DFT results

Ta3Fe8Al in P3m1 was studied in r²SCAN, where its shear modulus equals 97 GPa and its Young's modulus equals 247 GPa. SrTiB₂O₆ in R3̄, No. 148 was studied in HSE, where its net magnetic moment equals 0.00 μB per atom. Within HSE, La2Mn6CrRh7O24 in R-3 (remark: the magnetic order is undecided) is found to have a net magnetic moment of 0.07 μB per atom. ZnCu₂SiTe₂S₂ in Fmm2, No. 42 was studied in HSE, where its theoretical band gap equals 0.97 eV. the InGeTe (0001) surface in R3̄m, No. 166 was studied in r2SCAN+rVV10, where its ionization potential equals 5.35 eV. ZnIrSr₂ in R3m, No. 160 was studied in rev-vdW-DF2, where its barrier to sliding equals 1.00 meV/Å² and its barrier to sliding, at the harder gap if there are two equals 1.00 meV/Å². Within the study of adsorption in the RPA (on RPBE's orbitals and structures), the CdAg₂Pm (110) surface in Fm3̄m, No. 225 is found to have an energy of CO on one atom less that at its best other site, in the RPA of 0.35 eV. Within r²SCAN, ordered ZnSiSb₀.₅P₁.₅ in C2, No. 5 is found to have a net magnetic moment of 0.00 μB per atom. Within RPBE, the (111) surface of MnP-type NiSi in Pnma (remark: on (111), next to Ni and Si) is found to have an energy of H2's fragments side by side in RPBE of -0.46 eV. Within r²SCAN, the InPtLi₂ (110) surface in F4̄3m, No. 216 is found to have a surface energy of 0.93 J/m². Within the study of adsorption in the RPA (on RPBE's orbitals and structures), the Ga₃CuZr₃ (001) surface in C2/m, No. 12 is found to have an energy of CO on one atom less that at its best other site, in the RPA of 0.26 eV. Sm2RuGa3 in P63/mmc was studied in r²SCAN, where its formation energy equals -0.69 eV per atom.